beta-InSe (P63/mmc), neutral vacant indium site (Va(In)), under +1.5% of biaxial strain in the (0001) plane, 32-atom cell, In-rich by MACE-MPA-0+D3(BJ) (machine-learned potential) → ΔEf 2.17 eV
CsKTl2O2 (P-1), neutral K vacancy, 36-atom cell, from the pure elements by r2SCAN+SOC (remark: doubtful: it includes the strain energy of another functional's geometry) → ΔEf 2.56 eV
Mo4S6TeSe (Cm), neutral Se-on-S antisite (site 4 of 6), 24-atom cell, from the pure elements by LDA → ΔEf 0.76 eV
trigonal Ge (P-3m1), neutral lattice vacancy (Va(Ge)), 36-atom cell, from the pure elements by LDA (remark: doubtful: it includes the strain energy of another functional's geometry) → ΔEf 2.78 eV [experiment: Ge (Fd-3m): vacancy formation energy = 192.9 kJ/mol]
cubic AlCsO2 (Fd-3m), neutral vacant aluminum site (Va(Al)), 32-atom cell, from the pure elements by PBE → ΔEf 12.22 eV
tetragonal ZnNiCaP2 (I-4m2), neutral vacant phosphorus site (Va(P)), 25-atom cell, from the pure elements by PBE (remark: doubtful: it includes the strain energy of another functional's geometry) → ΔEf -0.19 eV
monoclinic ordered Ga0.8Al0.2As (Cm), neutral gallium on the arsenic site (Ga(As)) (site 1 of 5), 30-atom cell, from the pure elements by PBE (remark: doubtful: it includes the strain energy of another functional's geometry) → ΔEf 2.15 eV
hexagonal MoNbS2Se2 (P-6m2), neutral vacant selenium site (Va(Se)), 24-atom cell, from the pure elements by optB88-vdW (remark: doubtful: it includes the strain energy of another functional's geometry) → ΔEf 2.69 eV
monoclinic PdPtSe4 (P2/m), neutral vacant platinum site (Va(Pt)), 24-atom cell, from the pure elements by optB88-vdW (remark: doubtful: it includes the strain energy of another functional's geometry) → ΔEf 2.29 eV
rhombohedral ordered Al0.5In1.5S3 (R3), neutral vacant sulfur site (Va(S)) (site 1 of 2), 30-atom cell, from the pure elements by PET-OMat-S+D3(BJ) (machine-learned potential) → ΔEf 2.25 eV
trigonal Mg3FCl5 (P3m1), neutral chlorine interstitial (Cl(i)), 36-atom cell, from the pure elements by PBE+D3(BJ) → ΔEf 1.25 eV
trigonal SnTiS4 (P-3m1), neutral vacant tin site (Va(Sn)), 24-atom cell, from the pure elements by SevenNet-0+D3(BJ) (machine-learned potential) → ΔEf 3.34 eV
rhombohedral ordered Ga0.5Al0.5N (R-3m), neutral nitrogen interstitial (N(i)), 32-atom cell, from the pure elements by PBEsol+D3 (remark: doubtful: it includes the strain energy of another functional's geometry) → ΔEf 4.34 eV
hexagonal RuBr3 (P63/mcm), neutral vacant ruthenium site (Va(Ru)), under +1.2% of biaxial strain in the (0001) plane, 24-atom cell, Br-rich by r2SCAN+rVV10 (remark: doubtful: it includes the strain energy of another functional's geometry) → ΔEf -0.62 eV
trigonal Mo3WS7Se (P3m1), neutral vacant sulfur site (Va(S)) (site 2 of 7), 48-atom cell, from the pure elements by r2SCAN+D3(BJ)-ATM (remark: doubtful: it includes the strain energy of another functional's geometry) → ΔEf 3.47 eV
orthorhombic NbTi2HfN4 (Pmm2), neutral vacant titanium site (Va(Ti)) (site 2 of 2), 32-atom cell, from the pure elements by PBEsol (remark: doubtful: it includes the strain energy of another functional's geometry) → ΔEf 3.16 eV
Ga3Al2N2P3 (Cm), neutral Ga-on-Al antisite (next to 1 N), 30-atom cell, from the pure elements by PBE → ΔEf 0.81 eV
trigonal Sn2S2SeTe (P3m1), neutral vacant tin site (Va(Sn)) (next to 3 S and 3 Se), 24-atom cell, from the pure elements by PBE+D3 → ΔEf 2.81 eV
rhombohedral WNbS4 (R3m), neutral sulfur on the tungsten site (S(W)), 24-atom cell, from the pure elements by SevenNet-0 (machine-learned potential) (remark: doubtful: it includes the strain energy of another functional's geometry) → ΔEf 4.89 eV
trigonal Al4Ga4P7As (P3m1), neutral vacant aluminum site (Va(Al)) (site 2 of 4), 48-atom cell, from the pure elements by PBEsol+D3(BJ) (remark: doubtful: it includes the strain energy of another functional's geometry) → ΔEf 4.96 eV
trigonal Al2GaAs3 (P3m1), neutral vacant arsenic site (Va(As)) (next to 3 Al and 1 Ga), 24-atom cell, from the pure elements by PBEsol+D3 (remark: doubtful: it includes the strain energy of another functional's geometry) → ΔEf 3.79 eV
Ti2InN (P63/mmc), neutral N vacancy, 32-atom cell, from the pure elements by r²SCAN → ΔEf 4.84 eV
tetragonal Pd2SrAsP (I4mm), neutral strontium interstitial (Sr(i)), 25-atom cell, from the pure elements by PET-MAD-S 1.6 (machine-learned potential) → ΔEf 3.01 eV
trigonal ordered In0.25Ga0.75S (P3m1), neutral vacant sulfur site (Va(S)) (site 4 of 4), 32-atom cell, from the pure elements by LDA (remark: doubtful: it includes the strain energy of another functional's geometry) → ΔEf 3.38 eV